Al5S8 [F-43m] by DFT (r2SCAN) → cell volume per atom 18.6 A^3/atom
AgCu6 [R-3], Zn substituting for Ag, 1 in 4 by r2SCAN+SOC (remark: doubtful: it includes the strain energy of another functional's geometry) → substitutional energy -0.70 eV
ZnSbI [P21/m] by rev-vdW-DF2 → threshold energy for strong absorption (10 per micrometer) 1.742 eV, optical reflectivity at a wavelength of 589 nm 31.21 %, n(589 nm) 3.400, extinction coefficient at 589 nm 0.641, n(193 nm) 1.374, extinction coefficient at 193 nm 1.508
half-Heusler NiTiSb, bismuth-on-antimony substitution, site fraction 1/8 by r2SCAN+SOC → N(E) within ~0.4 eV of EF 1.140 states/eV per atom
HgBe3TeS3 [R3m] by hybrid DFT (HSE06) → orientationally averaged effective hole mass (harmonic average) 0.346 mₑ, Hill shear modulus 37.54 GPa, E_Hill 96.19 GPa, enthalpy of mixing ΔH_mix from the P-43m end members Be3HgTe4 and Be3HgS4 64.02 meV atom⁻¹, Voigt-Reuss-Hill Poisson ratio ν_VRH 0.281, longitudinal acoustic velocity (polycrystalline average) 4.983 km s⁻¹
Sn3Si6C [Imm2] by DFT-PBEsol → cell volume per atom 21.5 A^3/atom
(101) OsRb2O4 surface [I-42m], thickness t = 15.2 Å by sX-LDA → calculated minimum direct band gap 1.986 eV
A15 V3Pt [Pm-3n] by rev-vdW-DF2 → N(E) within ~0.4 eV of EF 1.246 states/eV per atom
Au4MgSr2Ge3 [P-4m2], silver-on-gold substitution (site 1 of 3), site fraction 1/16 by MACE-MPA-0 (machine-learned potential) → substitutional energy 0.34 eV
B19 TiAu [Pmma], (100) surface, 9.2 Å film by DFT-PBEsol → N(E) within ~0.2 eV of EF 1.207 states/eV per atom, spin polarisation near the Fermi level -5.07 %, maximum local spin moment 0.750 μ_B
(101) Ga6Y surface [P4/nbm], thickness t = 4.6 Å by DFT-PBEsol → surface energy 1.01 J m-2
(010) Au3Pd2La3 surface [Cmcm], thickness t = 10.5 Å by r2SCAN+SOC (remark: doubtful: it includes the strain energy of another functional's geometry) → surface energy 0.92 J m-2